DFT results

Formula	Symmetry	Case	Method	Remark	Result
KHSeO3	P-1	electron transport	r2SCAN with spin–orbit coupling	-	S (300 K, doping 1e+18 cm⁻³) -620 μV/K; S (300 K, doping 1e+19 cm⁻³) -423 μV/K; S (300 K, doping 1e+20 cm⁻³) -230 μV/K; S (300 K, doping 1e+21 cm⁻³) -76 μV/K
Pd2YSi2	I4/mmm	-	r2SCAN	-	relative increase in electrical resistivity with temperature at 300 K 0.37 % per K; specific electrical resistance at 77 K 2.3 μΩ-cm; 8 nm wire resistivity at 300 K along the best of three axes 16 μΩ-cm; current-weighted electron mean free path at 300 K 8.6 nm; τ_Drude (300 K) 11 fs; electronic thermal conductivity κ_e at 300 K estimated using the Wiedemann-Franz law 52 W/(m·K)
RuSrO4	I4_1/a	-	r2SCAN	without LO-TO splitting	highest phonon wavenumber at q = 0 (without LO–TO splitting) 846 cm^-1
willemite-type Zn2GeO4	-	electron transport	HSE06 with spin–orbit coupling	-	S (900 K, doping 1e+18 cm⁻³) -494 μV/K; S (900 K, doping 1e+19 cm⁻³) -298 μV/K; S (900 K, doping 1e+20 cm⁻³) -125 μV/K
CdCs4Sb2Cl12	R-3m	-	r2SCAN+rVV10	-	convex hull distance ΔE_hull 0.0 meV atom⁻¹; atomisation energy per atom 3.11 eV/atom; ρ 3.66 g/cc; ΔH_f (incl. SOC) -1.753 eV/atom
Y3SbO7	Cmcm	-	r2SCAN	-	position of the strongest infrared absorption band 281 cm^-1; integrated molar absorption coefficient of the strongest IR band 1587 km/mol; total infrared intensity 9149 km/mol; highest infrared-active longitudinal optical mode frequency 772 cm^-1
Pb3SnTe4	Pm-3m	holes	r2SCAN with spin–orbit coupling	The undoped crystal's own electrons and holes change the coefficient by 10 μV/K or more up to 10¹⁹ per cm³ at 300 K, up to 10²⁰ at 600 K and up to 10²⁰ at 900 K, and the second set's often at heavier doping and lower temperature too. Those values, of which some even have their sign reversed, hang on the overlap, and on giving electrons and holes the same relaxation time. r2SCAN can close a real gap. HSE06 gives these bands no gap	(PF/τ)_max (300 K) 46 ×10¹⁰ W/(m K² s); (PF/τ)_max (600 K) 79 ×10¹⁰ W/(m K² s); (PF/τ)_max (900 K) 100 ×10¹⁰ W/(m K² s)
GaBiTe	Cm	-	r2SCAN and r2SCAN+rVV10	signs depend on the cell's orientation	linear electro-optic coefficient r53 1.33 pm/V; linear electro-optic coefficient r42 1.30 pm/V; linear electro-optic coefficient r21 -0.82 pm/V; linear electro-optic coefficient r33 0.32 pm/V
Al4V2O9	P-3c1	-	r2SCAN+U and HSE06	-	position of the strongest infrared absorption band 534 cm^-1; integrated molar absorption coefficient of the strongest IR band 3844 km/mol; total infrared intensity 14412 km/mol; highest infrared-active longitudinal optical mode frequency 847 cm^-1
Zr5Sc2O13	R3	-	r2SCAN	-	static k value 30.0
hexagonal Y2O3	P-3m1	at 600 K	r2SCAN	-	cutoff frequency for 50% of the phonon heat transport 94 cm^-1; cutoff frequency for 90% of the phonon heat transport 386 cm^-1
InFeTeO6	P4_2nm	-	r2SCAN+U and HSE06	-	maximum longitudinal piezoelectric coefficient e_33* 0.12 C/m2; longitudinal piezoelectric d constant maximised over direction 0.7 pC/N; max. piezo charge constant d (shear mode) 1.9 pC/N; magnitude of the piezoelectric charge constant under hydrostatic pressure 0.0 pC/N; effective g_33 along the optimum direction 5.8 mV m/N; highest electromechanical coupling constant K² (thickness mode) 0.0 %